am-Ga2O3, Ga atom (bonded to 4 O; 3.45 Å from the defect) at an O vacancy with one H 3.0 Å away (charge -1; as H on metal; the missing O was bonded to 3 Ga; the metals nearest to the vacant site are Ga at 1.5 Å, Ga at 1.8 Å, Ga at 2.3 Å, Ga at 3.2 Å and Ga at 3.5 Å)
functional: LAK on r2SCAN geometries
remark: such values missed their lab check; a learned potential made the glass; metals trap two of the electrons
C_Q (e²qQ/h) of ⁷¹Ga: -23.6 MHz

a-In-Ga-O (cation ratio In:Ga = 1:5), Ga atom (neighbours O at 1.82, 1.84 and 1.87 Å; H at 1.58 Å; nearest metal Ga at 3.02 Å; 1.58 Å from the defect) at an O vacancy holding one H (charge +1; as H on metal; the missing O was bonded to 3 Ga; nearest metals Ga at 1.5 Å, Ga at 1.9 Å, Ga at 3.4 Å, Ga at 3.6 Å and Ga at 3.6 Å)
functional: LAK on r2SCAN geometries
remark: such values missed their lab check; a learned potential made the glass; includes a lasting rearrangement of the glass
C_Q (e²qQ/h) of ⁷¹Ga: -15.6 MHz
asymmetry ηQ of the quadrupole coupling tensor: 0.64

In-Ga-Zn oxide (amorphous, 1:1:2 metal atomic ratio), Ga atom (bonded to 4 O; 2.71 Å from the defect) at an O vacancy holding two H (charge +2; as one H on metal and a hydroxyl; the missing O was bonded to 2 In and 2 Zn; nearest metals Zn at 1.9 Å, In at 2.2 Å, In at 2.5 Å, Zn at 2.6 Å and Ga at 3.3 Å)
functional: HSE06 on r2SCAN geometries
remark: such values missed their lab check; a learned potential made the glass; the sign means little, as η is near 1
C_Q (e²qQ/h) of ⁷¹Ga: 15.2 MHz

a-Ga-Zn-O (cation ratio Ga:Zn = 2:1), Ga atom (bonded to 4 O; 2.40 Å from the defect) at an O vacancy (charge +2; the missing O was bonded to 2 Ga and 1 Zn; nearest metals Ga at 1.8 Å, Zn at 2.3 Å, Ga at 2.4 Å, Ga at 3.1 Å and Ga at 3.1 Å)
functional: LAK on r2SCAN geometries
remark: such values missed their lab check; a learned potential made the glass
C_Q (e²qQ/h) of ⁷¹Ga: 23.8 MHz

In-Ga-Zn oxide (amorphous, 3:1:1 metal atomic ratio), Ga atom (with a share of the trapped electrons; neighbours O at 1.87, 1.94 and 2.11 Å; nearest metal Zn at 2.33 Å; 1.09 Å from the defect) at an O vacancy with one H 3.9 Å away (charge -1; as H on metal; the missing O was bonded to 2 In and 1 Zn; the metals nearest to the vacant site are Ga at 1.1 Å, Zn at 1.8 Å, Zn at 2.0 Å, In at 3.3 Å and Zn at 3.4 Å)
functional: r2SCAN
remark: such values missed their lab check; a learned potential made the glass; it may ionize in a larger cell; metals trap two of the electrons, and in HSE06 such forms are almost never as stable as charge +1; the sign means little, as η is near 1
C_Q (e²qQ/h) of ⁷¹Ga: 35.6 MHz
asymmetry ηQ of the quadrupole coupling tensor: 0.95

amorphous In-Ga oxide (In:Ga = 1:1), Ga atom (bonded to 5 O; 3.04 Å from the defect) at an O vacancy with one H 2.1 Å away (charge -1; as H on metal; the missing O was bonded to 2 In and 1 Ga; the metals nearest to the vacant site are Ga at 1.6 Å, In at 2.0 Å, In at 2.2 Å, In at 3.7 Å and Ga at 3.7 Å)
functional: LAK on r2SCAN geometries
remark: such values missed their lab check; a learned potential made the glass; it may ionize in a larger cell; metals trap two of the electrons, and in HSE06 such forms are almost never as stable as charge +1; the sign means little, as η is near 1
C_Q (e²qQ/h) of ⁷¹Ga: 9.8 MHz

amorphous In-Ga-Zn oxide (In:Ga:Zn = 2:3:1), Ga atom (bonded to 4 O at 1.84 to 1.92 Å), defect-free, quenched sample 5
functional: r2SCAN
remark: such values missed their lab check; a learned potential made the glass
C_Q (e²qQ/h) of ⁷¹Ga: -11.5 MHz
asymmetry ηQ of the quadrupole coupling tensor: 0.80

amorphous Ga-Zn oxide (Ga:Zn = 5:1), Ga atom (bonded to 4 O; 3.71 Å from the defect) at an O vacancy holding one H (charge +1; as H on metal; the missing O was bonded to 3 Ga; nearest metals Ga at 1.8 Å, Ga at 2.1 Å, Ga at 2.9 Å, Ga at 3.1 Å and Ga at 3.7 Å)
functional: r2SCAN
remark: such values missed their lab check; a learned potential made the glass; includes a lasting rearrangement of the glass
C_Q (e²qQ/h) of ⁷¹Ga: -8.8 MHz
asymmetry ηQ of the quadrupole coupling tensor: 0.52

In-Ga-Zn oxide (amorphous, 1:4:1 metal atomic ratio), Ga atom (bonded to 4 O; 3.99 Å from the defect) at an O vacancy holding one H (charge +1; as H on metal; the missing O was bonded to 1 In and 2 Ga; nearest metals Ga at 1.8 Å, Ga at 1.9 Å, In at 2.4 Å, Ga at 3.2 Å and Ga at 3.5 Å)
functional: HSE06 on r2SCAN geometries
remark: such values missed their lab check; a learned potential made the glass
C_Q (e²qQ/h) of ⁷¹Ga: 15.5 MHz

melt-quenched amorphous InGaZnO4 (quench rate 3 K/ps), Ga atom (bonded to 4 O at 1.82 to 1.88 Å) (the lower in coupling of 2 such), defect-free, quenched sample 6
functional: r2SCAN
remark: such values missed their lab check; a learned potential made the glass; the sign means little, as η is near 1
C_Q (e²qQ/h) of ⁷¹Ga: 10.6 MHz
asymmetry ηQ of the quadrupole coupling tensor: 0.94

amorphous In-Ga oxide (In:Ga = 1:2), Ga atom (bonded to 4 O at 1.82 to 1.88 Å) (the higher in coupling of 2 such), defect-free, quenched sample 8
functional: HSE06 on r2SCAN geometries
remark: such values missed their lab check; a learned potential made the glass
C_Q (e²qQ/h) of ⁷¹Ga: 14.1 MHz

In-Ga-Zn oxide (amorphous, 3:2:1 metal atomic ratio), Ga atom (bonded to 4 O at 1.82 to 1.83 Å), defect-free, quenched sample 5
functional: r2SCAN
remark: such values missed their lab check; a learned potential made the glass
C_Q (e²qQ/h) of ⁷¹Ga: 7.9 MHz
asymmetry ηQ of the quadrupole coupling tensor: 0.07

a-In-Ga-O (cation ratio In:Ga = 2:1), Ga atom (bonded to 4 O; 3.43 Å from the defect) at interstitial H (charge -1; as H on metal; nearest metals Ga at 1.6 Å, In at 2.1 Å, Ga at 3.0 Å, Ga at 3.1 Å and Ga at 3.4 Å)
functional: LAK on r2SCAN geometries
remark: such values missed their lab check; a learned potential made the glass; usually not the lowest form at this charge
C_Q (e²qQ/h) of ⁷¹Ga: 23.7 MHz

amorphous Ga-Zn oxide (Ga:Zn = 1:1), Ga atom (bonded to 4 O; 3.68 Å from the defect) at interstitial H (charge -1; as a hydroxyl; nearest metals Ga at 2.5 Å, Zn at 2.6 Å, Zn at 2.7 Å, Ga at 2.7 Å and Ga at 3.6 Å)
functional: HSE06 on r2SCAN geometries
remark: such values missed their lab check; a learned potential made the glass; metals trap two of the electrons; includes a lasting rearrangement of the glass; the sign means little, as η is near 1
C_Q (e²qQ/h) of ⁷¹Ga: 10.2 MHz

amorphous In-Ga-Zn oxide (In:Ga:Zn = 1:3:6), Ga atom (bonded to 4 O; 3.41 Å from the defect) at an O vacancy holding one H (charge -1; as H on metal; the missing O was bonded to 2 Ga and 1 Zn; nearest metals Ga at 1.7 Å, Zn at 1.9 Å, Ga at 2.5 Å, Zn at 3.2 Å and Ga at 3.3 Å)
functional: HSE06 on r2SCAN geometries
remark: such values missed their lab check; a learned potential made the glass; it may ionize in a larger cell; metals trap two of the electrons, and in HSE06 such forms are almost never as stable as charge +1
C_Q (e²qQ/h) of ⁷¹Ga: 11.6 MHz

In-Ga-Zn oxide (amorphous, 1:1:4 metal atomic ratio), Ga atom (with a share of the trapped electrons; neighbours O at 1.86, 1.88 and 1.96 Å; nearest metal Zn at 2.46 Å; 1.83 Å from the defect) at an O vacancy holding one H (charge -1; as H on metal; the missing O was bonded to 1 Ga and 2 Zn; nearest metals Zn at 1.4 Å, Ga at 1.8 Å, Zn at 2.0 Å, Zn at 3.4 Å and In at 3.6 Å)
functional: r2SCAN
remark: such values missed their lab check; a learned potential made the glass; it may ionize in a larger cell; metals trap two of the electrons, and in HSE06 such forms are almost never as stable as charge +1
C_Q (e²qQ/h) of ⁷¹Ga: -25.1 MHz
asymmetry ηQ of the quadrupole coupling tensor: 0.67